Simulation summary

Task: estimate the DFT (r2SCAN) result for La4RhAg3 (space group P4/mmm).
Answer: calculated band gap 0.0 eV